First-principles data

According to TPSS, Au<sub>7</sub>Zn in P2/m has an electronic DOS in a window of about ±0.2 eV centered on the Fermi energy of 0.283 states/eV per atom.

According to PET-OMat-S+D3(BJ) (machine-learned potential), Ba<sub>2</sub>O<sub>6</sub>SnTi in Fm-3m has a softest optical mode frequency at q = 0 (negative if unstable) of 122.0 cm^-1.

According to r2SCAN, Al<sub>3</sub>NP<sub>2</sub> in P3m1 has a volume of 16.8 Å³ per atom.

At the PBEsol level, ordered ZnSe<sub>0.5</sub>Te<sub>0.5</sub> in P2 ((100)-plane biaxial strain: -1.2%) shows a longest center-to-vertex distance in the Te coordination polyhedron of 2.663 Å and a lattice strain Δd/d<sub>0</sub> of the (100) planes of 1.040 %.

At the PET-OMat-S (machine-learned potential) level, In2Ni3Sn2 in C2/m (remark: doubtful: it relaxed to a cell whose proportions differ from the given one's by over 8%) shows a K<sub>0</sub> of 77 GPa.

According to r2SCAN, Heusler Co<sub>2</sub>FeGe has a softest optical mode frequency at q = 0 (negative if unstable) of 216.3 cm^-1.

According to PET-OMat-S (machine-learned potential), HfO<sub>4</sub>W in Pmn2<sub>1</sub> (remark: doubtful: it relaxed to a cell whose proportions differ from the given one's by over 8%; without LO-TO splitting) has an ω<sub>max</sub>(Γ) of 762 cm^-1.

At the MACE-MPA-0 (machine-learned potential) level, HgSSe<sub>2</sub>Zn<sub>2</sub> in Imm2 shows an E<sub>form</sub> of -0.54 eV atom⁻¹.

At the rVV10 level, AlBSb<sub>2</sub> in Amm2 (remark: doubtful) shows an electronic DOS in a window of about ±0.4 eV centered on the Fermi energy of 0.328 states/eV per atom.

According to PBEsol, ordered Na<sub>0.5</sub>Li<sub>0.5</sub>AsSe<sub>2</sub> in Cm (uniaxially strained by +2% along [010]) has an a-axis length of 5.574 Å, a unit-cell parameter b of 5.592 Å, a unit-cell edge length c of 11.62 Å, a mass density of 4.554 g/cm^3, an average nearest-neighbour interatomic distance of 2.472 Å and a shortest As nearest-neighbour distance of 2.329 Å.

According to PET-OMat-S+D3(BJ) (machine-learned potential), GeO<sub>6</sub>Si<sub>2</sub> in C222 (pressure: 4 GPa) has a volume of 14.2 Å³ per atom.

According to PBE, C<sub>5</sub>HfNb<sub>2</sub>Ta<sub>2</sub> in R-3m ((0001)-plane biaxial strain: -4.5%) has a volume of 10.8 Å³ per atom.